We ran ωB97M-V//ωB97X-D3(BJ) on the gas-phase dissociation CH3C≡CH⁺ → CH3CC⁺ (rearranged) + H (parent molecule: propyne) (remark: not checked against measurements) and found that its dissociation energy at 0 K is 4.09 eV.

We ran r2SCAN+rVV10 on Sn6 cluster on Mo(110) (lowest-energy flat-lying configuration) and found that its shortest Sn-Sn distance within the cluster is 2.97 Å, its shortest distance to a surface Mo atom is 2.74 Å, its net Bader charge on the cluster is -0.39 e, its net Hirshfeld spin moment on the cluster is 0.0 μB and its adhesion energy against the free cluster frozen in this shape (positive if bound) is 16.79 eV.

When gaseous Pt(O2CH)2 (name: bis(formato)platinum) is calculated with binary-encounter-Bethe (BEB) theory on Hartree-Fock orbitals with an ωB97M-V threshold (remark: not checked against measurements; Hartree-Fock's electronic state may differ from DFT's), the total electron-impact ionization cross section at 70 eV is 13.4 Å², the total electron-impact ionization cross section at 100 eV is 13.8 Å², the total electron-impact ionization cross section at 200 eV is 12.0 Å², the total electron-impact ionization cross section at 500 eV is 7.53 Å² and the total electron-impact ionization cross section at 1000 eV is 4.70 Å².

We ran DFT-r2SCAN on an O atom (bonded to 1 Ga and 2 Zn; 3.63 Å from the defect) at an O vacancy (charge +2; the missing O was bonded to 2 In and 1 Zn; nearest metals In at 2.5 Å, Zn at 2.6 Å, In at 2.7 Å, Ga at 3.3 Å and Ga at 3.6 Å) in low-density non-crystalline InGaZnO$_4$ (mass density 4.75 g/cm³) (remark: such values missed their lab check; a learned potential made the glass; the structure isn't a minimum in HSE06; includes a lasting rearrangement of the glass) and found that its quadrupole coupling C_Q of ¹⁷O is 3.71 MHz and its field-gradient asymmetry η is 0.53.

When the WO$_2$F⁻ + F dissociation channel of isolated WO$_2$F$_2$⁻ is calculated with ωB97M-V//ωB97X-D3(BJ) (remark: not checked against measurements), the dissociation energy at 0 K is 5.22 eV.

We ran r2SCAN with spin–orbit coupling + Boltzmann transport with a constant mean free path on hexagonal zirconium monophosphide [P6$_3$/mmc, no. 194] (r2SCAN-optimized geometry) (remark: the same calculation in r2SCAN missed its lab check) and found that its ordinary weak-field Hall coefficient at 295 K (negative if electron-like) (field along a) is -13.6 ×10⁻¹⁰ m³/C, its ordinary weak-field Hall coefficient at 295 K (negative if electron-like) (field along c) is -4.88 ×10⁻¹⁰ m³/C and its ordinary weak-field Hall coefficient at 295 K (negative if electron-like) (averaged over directions) is -10.7 ×10⁻¹⁰ m³/C.

We ran DFT-r2SCAN on Va$_\text{O}$ in theta-alumina [C2/m, no. 12] (most stable geometry for each charge state) (remark: not checked against measurements) and found that its relaxation volume (charge +2, Fermi level at the valence band top) is 1.9 Å³, its relaxation volume (charge +2, Fermi level at the conduction band bottom) is 16.3 Å³, its slope of the formation energy with tensile biaxial strain in the (001) plane (charge +2, Fermi level at the valence band top) is 67 meV/% and its slope of the formation energy with tensile strain under uniaxial stress along [100] (charge +2, Fermi level at the valence band top) is 46 meV/%.

We ran r2SCAN+rVV10 on antipolar orthorhombic (Pbca) ZrO2 with La on 12.5% of the cation sites and F on 6.25% of the anion sites (stress-free, one quasi-random Zr28La4O60F4 cell) and found that its volume per cation site is 35.37 Å³.